Calculated properties

| Crystal | Case | Functional | Remark | Free energy difference at 25 °C between the two points that fix the ωB97M-V barrier (upper minus lower) [kJ mol⁻¹] |
|---|---|---|---|---|
| wet-etch step in which aqueous F⁻ breaks the Si-O bond of the SiO$_{2}$ cluster model Si(OSiH$_{3}$)$_{2}$(OH)-OSiH$_{3}$ | 3 additional explicit H₂O, etchant at 1 mol L⁻¹, associative reaction path | B3LYP-D4/C-PCM | this method missed its lab check | 85.9 |
| the aqueous cleavage of the Si-O bond of Si(OSiH3)2(NH2)-OSiH3 (a cluster model of silicon oxynitride) by HF | 3 further explicit waters, etchant at 1 mol/L, associative path | B3LYP-D4/C-PCM | this method missed its lab check; probably overstates the barrier, as another protonated group would leave first | 47.7 |
| the aqueous cleavage of the B-O bond of B(OH)2-OSi(OH)3 (a cluster model of borosilicate glass) by HO2⁻ (keeping its O-O bond) | 3 further explicit waters, etchant at 1 mol/L, associative path | B3LYP-D4/C-PCM | this method missed its lab check | 50.0 |
| the aqueous oxidation of the Ge-Ge bond of GeH(GeH3)(SiH3)-GeH3 (a cluster model of SiGe) by HO2⁻ | 3 further explicit waters, etchant at 1 mol/L, one-step oxidation | B3LYP-D4/C-PCM | this method missed its lab check; ωB97M-V's barriers for Ge and SiGe are far above those from measured etch rates | 111.8 |
| scission of the Si-N bond of Si(NH$_{2}$)$_{2}$F-NH$_{2}$ (a Si3N4 model cluster) by OH⁻ in aqueous solution | 3 additional explicit H₂O, etchant at 1 mol L⁻¹, associative reaction path | B3LYP-D4/C-PCM | this method missed its lab check; ωB97M-V's Si-N barriers are far below those from measured etch rates | 64.8 |
| reaction of GeH$_{3}$-OH with the HF$_{2}$⁻ ion in water that breaks the Ge-O bond | 3 additional explicit H₂O, etchant at 1 mol L⁻¹, associative reaction path | B3LYP-D4/C-PCM | this method missed its lab check; rough, as its top isn't a saddle | 54.5 |
| aqueous cleavage of the Si-O bond of Si(CH2Cl)(OH)2-OSiH3 (a cluster model of a low-k film or a silane's monolayer) by HF with H3O⁺ | 3 more waters included explicitly, 1 mol dm⁻³ etchant with its components already associated, proceeds associatively | B3LYP-D4/C-PCM | this method missed its lab check | 73.2 |
| the aqueous cleavage of the Si-O bond of Si(OH)3-OZr(OH)3 (a cluster model of a silicate of Zr) by water (helped by H3PO4) | 3 further explicit waters, etchant at 1 mol/L, associative path | B3LYP-D4/C-PCM | this method missed its lab check; the metal has fewer neighbors than in many solids, so may react far more easily than its film; the metal may hold too few waters; forms with a further bridge, which can be much lower, were left out | 102.0 |
| NH$_{3}$-facilitated water attack on cluster-modeled SiO$_{2}$ (Si(OH)F$_{2}$-OSiH$_{3}$) with Si-O bond rupture in an aqueous medium | 3 additional explicit H₂O, etchant at 1 mol L⁻¹, associative reaction path | B3LYP-D4/C-PCM | this method missed its lab check | 51.9 |
| the aqueous cleavage of the Sb-O bond of Sb(OH)2-OSb(OH)2 (a cluster model of the native oxide of a III-V compound of Sb) by H3PO4 | 3 further explicit waters, etchant at 1 mol/L, associative path | B3LYP-D4/C-PCM | this method missed its lab check | -4.0 |
| the aqueous cleavage of the Ge-Si bond of Ge(GeH3)2(OH)-SiH3 (a cluster model of SiGe) by OH⁻ | 3 further explicit waters, etchant at 1 mol/L, associative path | B3LYP-D4/C-PCM | this method missed its lab check; ωB97M-V's barriers for Ge and SiGe are far above those from measured etch rates | 95.0 |
| aqueous cleavage of the Ti-N bond of Ti(OOH)(OH)2-NHTi(OH)3 (a cluster model of titanium nitride in peroxide) by HCl | pathway with the new ligand coordinating to the metal first, 3 additional explicit waters, preformed etchant complex at 1 mol/L | B3LYP-D4/C-PCM | this method missed its lab check; the metal has fewer neighbors than in many solids, so may react far more easily than its film; the metal may hold too few waters; ωB97M-V's barriers on metals are below measured ones; forms with a further bridge, which can be much lower, were left out | 31.0 |
| aqueous cleavage of the Si-N bond of Si(OH)2-NH in the ring Si(OH)2NH(SiH2NH)2 (a cluster model of silicon nitride) by HF with H3O⁺ | 3 more waters included explicitly, 1 mol dm⁻³ etchant with its components already associated, proceeds associatively | B3LYP-D4/C-PCM | this method missed its lab check; ωB97M-V's Si-N barriers are far below those from measured etch rates | 24.1 |
| In-Sb bond oxidation in an aqueous medium with H$_{2}$O$_{2}$ as the oxidizing agent (InSb represented by an In(OH)$_{2}$(H$_{2}$O)-SbH$_{2}$ cluster) | 3 extra explicit H2O, [etchant] = 1 M, multistep oxidation pathway | B3LYP-D4/C-PCM | this method missed its lab check; the metal has fewer neighbors than in many solids, so may react far more easily than its film; the metal may hold too few waters; ωB97M-V's barriers on metals are below measured ones | 96.4 |
| aqueous B(OH)$_{2}$-NHSiH$_{3}$ + H$_{3}$PO$_{4}$ reaction (B–N cleavage, SiBN cluster model) | 3 additional explicit H₂O, etchant at 1 mol L⁻¹, associative reaction path | B3LYP-D4/C-PCM | this method missed its lab check | 48.7 |
| the aqueous cleavage of the Si-O bond of Si(OH)3-OSiF3 (a cluster model of SiO2) by acid hydrolysis with H3O⁺ | 3 further explicit waters, etchant at 1 mol/L, associative path | B3LYP-D4/C-PCM | this method missed its lab check; probably too high, as the hydronium must stay beside the bond | 86.1 |